At the optB88-vdW level, CuZn2GaTe4 (I-42m) (remark: doubtful: it includes the strain energy of another functional's geometry) shows an E_f of -0.35 eV/atom. According to GAM, In4As3Bi (P-43m, no. 215) has an E_f of -0.03 eV/atom. According to r²SCAN, BSi2As (I-42d) (-1.5% biaxial strain in the (001) plane) has a computed minimum vertical band gap of 0.272 eV. At the rVV10 level, lanthanum iron silicide (LaFe2Si) (R-3m, no. 166) shows a volume per atom of 18.7 Å^3/atom. According to PET-OMAD-S (machine-learned potential), titanium iridium germanide (Ti3Ir2Ge3) (P-62m, no. 189) has a volume per atom of 15.4 Å^3/atom. At the rVV10 level, PtGeSe2Te2 (P-1) shows a volume per atom of 25.0 Å^3/atom. At the r²SCAN level, KAg2PO4 (I-42m, no. 121) shows a computed band-gap energy of 1.27 eV. At the r2SCAN+D3(BJ) level, BiSbO3 (Pna2_1, no. 33) shows a computed band-gap energy of 2.86 eV. At the PBEsol level, BaPb5Sr2Ta4O18 (P-6, no. 174) shows an average electron effective mass of 1.16 m₀. At the HSE06 level, Zr6Zn4InSn intermetallic (I4/mmm, no. 139) shows an E_f of -0.31 eV/atom. At the r²SCAN level, niobium hydride (Nb2H) (C2/m, no. 12) shows a density of 8.074 g/cm^3, a nearest-neighbor distance averaged over all atoms of 1.934 Å, a lattice constant a of 4.856 Å, a length of lattice vector b of 3.258 Å, a c-axis lattice parameter of 4.893 Å and an angle β between the conventional lattice vectors a and c of 96.90 deg. At the HSE06 level, strontium gallium oxide (Sr2GaO4) (I4/mmm, no. 139) (with the lattice vectors of Sr2AlO4) (remark: without LO-TO splitting) shows a highest optical phonon frequency at Γ of 682 1/cm.